single gas-phase pair of neutral Ne and Sn atoms, lowest electronic state found, relative to the separate atoms
functional: scalar-relativistic r2SCAN
remark: not checked against measurements
pair potential V(r) at r = 0.2 Å: 9126.3 eV
pair potential V(r) at r = 0.25 Å: 5614.1 eV
pair potential V(r) at r = 0.3 Å: 3697.2 eV
pair potential V(r) at r = 0.35 Å: 2578.4 eV
pair potential V(r) at r = 0.4 Å: 1854.8 eV
pair potential V(r) at r = 0.45 Å: 1345.6 eV

single gas-phase pair of neutral Al and Cr atoms, lowest electronic state found, relative to the separate atoms
functional: scalar-relativistic ωB97M-V
remark: not checked against measurements
pair potential V(r) at r = 1.6 Å: 5.484 eV
pair potential V(r) at r = 1.8 Å: 2.306 eV
pair potential V(r) at r = 2 Å: 0.469 eV
pair potential V(r) at r = 2.2 Å: -0.665 eV
pair potential V(r) at r = 2.4 Å: -1.165 eV

single gas-phase pair of neutral Rh and Hg atoms, lowest electronic state found, relative to the separate atoms
functional: scalar-relativistic ωB97M-V
remark: not checked against measurements
pair potential V(r) at r = 0.9 Å: 454.5 eV
pair potential V(r) at r = 1 Å: 284.9 eV
pair potential V(r) at r = 1.1 Å: 184.1 eV
pair potential V(r) at r = 1.2 Å: 120.2 eV
pair potential V(r) at r = 1.3 Å: 78.93 eV
pair potential V(r) at r = 1.4 Å: 51.82 eV

an isolated pair of neutral Kr and Os atoms, lowest electronic state found, relative to the separate atoms
functional: scalar-relativistic ωB97M-V
remark: not checked against measurements; lacks spin-orbit coupling, which matters here
pair potential V(r) at r = 1.1 Å: 143.9 eV
pair potential V(r) at r = 1.2 Å: 92.52 eV
pair potential V(r) at r = 1.3 Å: 60.25 eV
pair potential V(r) at r = 1.4 Å: 39.61 eV
pair potential V(r) at r = 1.5 Å: 26.25 eV
pair potential V(r) at r = 1.6 Å: 17.54 eV

single gas-phase pair of neutral Br and Ba atoms, lowest electronic state found, relative to the separate atoms
functional: scalar-relativistic PBE0
remark: not checked against measurements
pair potential V(r) at r = 0.3 Å: 11267.5 eV
pair potential V(r) at r = 0.35 Å: 7674.3 eV
pair potential V(r) at r = 0.4 Å: 5269.3 eV
pair potential V(r) at r = 0.45 Å: 3733.8 eV
pair potential V(r) at r = 0.5 Å: 2743.7 eV
pair potential V(r) at r = 0.6 Å: 1589.5 eV

single gas-phase pair of neutral H and Ni atoms, lowest electronic state found, relative to the separate atoms
functional: scalar-relativistic LDA
remark: not checked against measurements
pair potential V(r) at r = 0.05 Å: 5569.7 eV
pair potential V(r) at r = 0.07 Å: 3513.6 eV
pair potential V(r) at r = 0.1 Å: 2073.1 eV
pair potential V(r) at r = 0.125 Å: 1458.5 eV
pair potential V(r) at r = 0.15 Å: 1076.9 eV
pair potential V(r) at r = 0.2 Å: 635.5 eV

single gas-phase pair of neutral V and Se atoms, lowest electronic state found, relative to the separate atoms
functional: scalar-relativistic Hartree-Fock
remark: not checked against measurements
pair potential V(r) at r = 1.2 Å: 48.85 eV
pair potential V(r) at r = 1.3 Å: 32.48 eV
pair potential V(r) at r = 1.4 Å: 21.91 eV
pair potential V(r) at r = 1.5 Å: 14.02 eV
pair potential V(r) at r = 1.6 Å: 8.590 eV
pair potential V(r) at r = 1.8 Å: 2.432 eV

single gas-phase pair of neutral Fe and W atoms, lowest electronic state found, relative to the separate atoms
functional: scalar-relativistic MP2
remark: not checked against measurements; lacks spin-orbit coupling, which matters here; far from CCSD(T), as second order isn't enough
pair potential V(r) at r = 1.2 Å: 34.21 eV
pair potential V(r) at r = 1.3 Å: 14.58 eV
pair potential V(r) at r = 1.4 Å: 2.996 eV
pair potential V(r) at r = 1.8 Å: -3.474 eV